Crystal & System & Functional & Remark & Result \\
\hline
H atom in an interstitial position near the boundary between orthorhombic Hf$_{0.5}$Zr$_{0.5}$O$_{2}$(100) and amorphous Al$_{2}$O$_{3}$ & site in a-Al$_{2}$O$_{3}$ at 1.4 Å from interface no. 1, bound to 1 O in the +1 state and to 1 Hf plus 1 Zr in the -1 state & HSE06 & one site in one model; its depth differs with its charge; this method missed its lab check & transition level above valence band of orthorhombic Hf0.5Zr0.5O2 (+1/-1) 4.30 eV; transition level below conduction band of orthorhombic Hf0.5Zr0.5O2 (+1/-1) 1.27 eV; transition level above valence band of amorphous Al2O3 (+1/-1) 3.91 eV; transition level below conduction band of amorphous Al2O3 (+1/-1) 1.52 eV \\
O vacancy with 2 H atoms added near the interface between orthorhombic Hf$_{0.5}$Zr$_{0.5}$O$_{2}$(100) and amorphous SiO$_{2}$ & 0.6 Å from interface 1 on the amorphous SiO$_{2}$ side & TASK & one site in one model; the same calculation in HSE06 missed its lab check & transition level above valence band of orthorhombic Hf0.5Zr0.5O2 (+2/0) 3.28 eV \\